We ran DFT (r2SCAN) on a S_Br center in Sr2H2BrI (P4mm) (on 1 of 4 sublattice sites) and found that its M_tot per cell is 1 μB and its maximum site-projected spin moment is 0.689 μB. When a Mn_Cu center in CuAuMg4 (I422) (on 1 of 4 sublattice sites) is calculated with v2-sregTM (remark: doubtful), the M_tot per cell is 3.334 μB. When a neutral V_Ca center in Bi2Ca2RbCs (P4mm) (supercell of 24 atoms) is calculated with MS0 (remark: doubtful: the moment doesn't fit the electron count, so bands are partly filled on this k-mesh), the M_tot per cell is 1.606 μB and the maximum site-projected spin moment is 0.152 μB. We ran DFT (PBEsol) on an In_Zn center (site 4 of 4) in Zn4Mg4S5Se3 (P3m1) (on 1 of 12 sublattice sites) (remark: doubtful) and found that its M_tot per cell is 0.102 μB and its maximum site-projected spin moment is 0.023 μB. When Fe substituting for Sn in Ag2ZnSnS4 (I-42m) (1 in 4) is calculated with DFT (r2SCAN), the M_tot per cell is 4.001 μB and the maximum site-projected spin moment is 3.588 μB. When a neutral V_Al center (site 3 of 3) in Al3B5N5P3 (Cm) (supercell of 32 atoms) is calculated with DD-PBE0 (remark: doubtful), the M_tot per cell is 0.500 μB and the maximum site-projected spin moment is 0.142 μB. When an Y_Ba center in RuLaBa2O6 (P-1) (on 1 of 6 sublattice sites) is calculated with DFT (PBEsol) (remark: not the ground state), the M_tot per cell is 8 μB. We ran r2SCAN+D3(BJ) on an As_O center in cassiterite (SnO2) (dopant: As, 6.25%) and found that its M_tot per cell is 1 μB and its maximum site-projected spin moment is 0.441 μB. We ran DFT-LDA on an Ir_Cu center in chalcopyrite AlCuSe2 (I-42d) (on 1 of 10 sublattice sites) and found that its M_tot per cell is 1.998 μB and its maximum site-projected spin moment is 0.973 μB. We ran DFT (PBEsol) on a Cl_F center in MnSrF6 (R-3m) (on 1 of 24 sublattice sites) and found that its M_tot per cell is 12 μB and its maximum site-projected spin moment is 2.477 μB. We ran r2SCAN+rVV10 on Mn substituting for V in VN (I41md) (1 in 18) and found that its M_tot per cell is 2.004 μB and its maximum site-projected spin moment is 2.300 μB. When a neutral V_N center in TaN (I41md) (supercell of 36 atoms) is calculated with DFT (r2SCAN), the M_tot per cell is 1 μB and the maximum site-projected spin moment is 0.083 μB. We ran DFT-LDA on a Cr_Zr center in cubic ZrBaO3 (on 1 of 8 sublattice sites) and found that its M_tot per cell is 2.002 μB and its maximum site-projected spin moment is 1.859 μB. When Fe substituting for Cr in CrMnO4 (Cmcm) (1 in 6) is calculated with HSEsol (remark: not the ground state), the M_tot per cell is 32 μB and the maximum site-projected spin moment is 4.183 μB. When a Sb_Sn center (site 2 of 4) in PtSn4S8Se2 (P3m1) (dopant: Sb, 8.33%) is calculated with r2SCAN+D3(BJ) (remark: doubtful), the M_tot per cell is 0.125 μB and the maximum site-projected spin moment is 0.021 μB. When a Pb_Al center in Al2O3 (Pbcn) (on 1 of 16 sublattice sites) is calculated with LMBJ, the M_tot per cell is 1 μB and the maximum site-projected spin moment is 0.361 μB.